First-principles data

Task: estimate the vdW-DF-C09 result for a neutral O vacancy (site 1 of 8) in SiO2 in P1 (24-atom cell, Si-rich) (remark: doubtful: it includes the strain energy of another functional's geometry).
Answer: ΔE_f 1.42 eV

Q: What does DFT (PBE) give for neutral Vac_O (3-fold site) in orthorhombic TiO2 in Pnma, #62 (24-site supercell, μ_O at the O-rich limit)?
A: The ΔE_f is 5.06 eV.

Q: What does r²SCAN+rVV10 give for neutral H_i in triclinic Sb4SeTe5 in P-1, #2 (30-atom supercell, referenced to the pure elements) (remark: doubtful: it includes the strain energy of another functional's geometry)?
A: The ΔE_f is 1.21 eV.

Q: What does DFT (PBEsol) give for neutral Vac_Cs in tetragonal CsO2 in I4/mmm, #139 (-2% biaxial (001) strain, 24-atom supercell, Cs-rich conditions)?
A: The ΔE_f is 3.38 eV.

Q: What does DFT (PBEsol) give for neutral Vac_Li (next to 3 Ga, 4 In and 7 Li) in rhombohedral GaInLi3 in R3m, #160 (35-atom supercell, referenced to the pure elements)?
A: The ΔE_f is 0.91 eV.

Q: What does r2SCAN meta-GGA give for neutral Vac_O (site 9 of 10) in kyanite (Al2SiO5) in P-1, #2 (32-atom supercell, referenced to the pure elements) (remark: doubtful)?
A: The ΔE_f is 6.66 eV.

Q: What does PET-MAD-S 1.6 (machine-learned potential) give for neutral Nb_i in AlNb2C MAX phase in P63/mmc, #194 (32-atom supercell, referenced to the pure elements)?
A: The ΔE_f is 2.72 eV.

Task: estimate the PBEsol+D3 result for neutral As_i in monoclinic Al4PAs2Sb in Pm, #6 (32-atom supercell, referenced to the pure elements) (remark: doubtful: it includes the strain energy of another functional's geometry).
Answer: ΔE_f 2.30 eV

Q: What does rev-vdW-DF2 give for neutral Vac_Se in hexagonal MoWSe2Te2 in P-6m2, #187 (24-atom supercell, referenced to the pure elements)?
A: The ΔE_f is 3.59 eV.

Q: What does r2SCAN meta-GGA give for neutral Vac_O (site 7 of 8) in triclinic Al3GaMg2O8 in P1, #1 (28-atom supercell, referenced to the pure elements)?
A: The ΔE_f is 4.53 eV.

Q: What does r2SCAN meta-GGA give for neutral Vac_Nb (site 2 of 2) in monoclinic Nb2Ta2HfC5 in Cm, #8 (30-atom supercell, referenced to the pure elements)?
A: The ΔE_f is 4.65 eV.

Task: estimate the DFT (PBEsol) result for a neutral Ni-on-Cu antisite in NiCuAl in P3m1 (27-atom cell, from the pure elements).
Answer: ΔE_f -0.26 eV